Compound	Symmetry	Functional	V/N [Å3/atom]
ordered In0.5Al0.5Sb	#115	DFT-r2SCAN	32.1